the gas-phase formation of GeCl(OCH3)3 and HCl from GeCl2(OCH3)2 and CH3OH by protonolysis was studied in ωB97M-V//ωB97X-D3(BJ), where its Eckart κ(T) for the highest transition state at T = 100 °C equals 1, its Eckart κ(T) for the highest transition state at T = 200 °C equals 1, its Eckart κ(T) for the highest transition state at T = 300 °C equals 1 and its Eckart κ(T) for the highest transition state at T = 400 °C equals 1.
Within ωB97M-V//ωB97X-D3(BJ), the gas-phase ligand exchange Si(CH2CH3)2(CH3)2 + Zn(C2H5)2 → Si(CH2CH3)3(CH3) + Zn(C2H5)(CH3) is found to have an Eckart κ(T) for the highest transition state at T = 100 °C of 1, an Eckart κ(T) for the highest transition state at T = 200 °C of 1, an Eckart κ(T) for the highest transition state at T = 300 °C of 1 and an Eckart κ(T) for the highest transition state at T = 400 °C of 1.
the gas-phase reaction Ru(cymene) + C6H5OH → RuH(OC6H5)(cymene) (second reactant: a molecular model of a phenolic hydroxyl; surface modeled: an oxidised carbon mask, or a resist; cymene: p-cymene) was studied in ωB97M-V//ωB97X-D3(BJ) (ωB97X-V for some structures) (remark: another of the model's groups binds in the highest saddle, which may lie too low), where its Eckart transmission coefficient at 100 °C for the highest-energy transition state of the singlet path equals 1, its Eckart transmission coefficient at 200 °C for the highest-energy transition state of the singlet path equals 1, its Eckart transmission coefficient at 300 °C for the highest-energy transition state of the singlet path equals 1 and its Eckart transmission coefficient at 400 °C for the highest-energy transition state of the singlet path equals 1.
Within ωB97M-V//ωB97X-D3(BJ), the gas-phase silylation SiBr4 + SiH2Cl2 → SiHCl2SiBr3 + HBr is found to have an Eckart κ(T) for the highest transition state at T = 100 °C of 1.9, an Eckart κ(T) for the highest transition state at T = 200 °C of 1.5, an Eckart κ(T) for the highest transition state at T = 300 °C of 1.3 and an Eckart κ(T) for the highest transition state at T = 400 °C of 1.2.
the gas-phase ligand-exchange reaction SiCl3CH2CH3 + Zn(C2H5)2 → SiCl2(CH2CH3)2 + Zn(C2H5)Cl was studied in ωB97M-V//ωB97X-D3(BJ), where its Eckart κ(T) for the highest transition state at T = 100 °C equals 1, its Eckart κ(T) for the highest transition state at T = 200 °C equals 1, its Eckart κ(T) for the highest transition state at T = 300 °C equals 1 and its Eckart κ(T) for the highest transition state at T = 400 °C equals 1.
Within ωB97M-V//ωB97X-D3(BJ), the gas-phase formation of W(NH2)2Cl3 and HCl from W(NH2)Cl4 and NH3 by protonolysis is found to have an Eckart κ(T) for the highest transition state at T = 100 °C of 1, an Eckart κ(T) for the highest transition state at T = 200 °C of 1, an Eckart κ(T) for the highest transition state at T = 300 °C of 1 and an Eckart κ(T) for the highest transition state at T = 400 °C of 1.
gas-phase CH3OH activation by IrCl3 through oxidative addition to yield IrH(CH3O)Cl3 was studied in ωB97M-V//ωB97X-D3(BJ), where its Eckart κ(T) for the highest transition state at T = 100 °C equals 4, its Eckart κ(T) for the highest transition state at T = 200 °C equals 2.3, its Eckart κ(T) for the highest transition state at T = 300 °C equals 1.7 and its Eckart κ(T) for the highest transition state at T = 400 °C equals 1.5.
the gas-phase protolysis TaH2Cp2(OH) + H2O → TaHCp2(OH)2 + H2 was studied in ωB97M-V//ωB97X-D3(BJ), where its Eckart κ(T) for the highest transition state at T = 100 °C equals 2.2, its Eckart κ(T) for the highest transition state at T = 200 °C equals 1.6, its Eckart κ(T) for the highest transition state at T = 300 °C equals 1.4 and its Eckart κ(T) for the highest transition state at T = 400 °C equals 1.3.
Within ωB97M-V//ωB97X-D3(BJ), the gas-phase protolysis Pt(MeCp)(CH3)(NH2)2 + NH3 → Pt(MeCp)(NH2)3 + CH4 is found to have an Eckart κ(T) for the highest transition state at T = 100 °C of 9.4, an Eckart κ(T) for the highest transition state at T = 200 °C of 3.2, an Eckart κ(T) for the highest transition state at T = 300 °C of 2.1 and an Eckart κ(T) for the highest transition state at T = 400 °C of 1.7.
the gas-phase formation of SiH2BrI and HI from SiH2I2 and HBr by protonolysis was studied in ωB97M-V//ωB97X-D3(BJ), where its Eckart κ(T) for the highest transition state at T = 100 °C equals 1.1, its Eckart κ(T) for the highest transition state at T = 200 °C equals 1, its Eckart κ(T) for the highest transition state at T = 300 °C equals 1 and its Eckart κ(T) for the highest transition state at T = 400 °C equals 1.
the gas-phase ligand-exchange reaction B(CH3)3 + GeH4 → BH(CH3)2 + GeH3CH3 was studied in ωB97M-V//ωB97X-D3(BJ), where its Eckart κ(T) for the highest transition state at T = 100 °C equals 1.1, its Eckart κ(T) for the highest transition state at T = 200 °C equals 1, its Eckart κ(T) for the highest transition state at T = 300 °C equals 1 and its Eckart κ(T) for the highest transition state at T = 400 °C equals 1.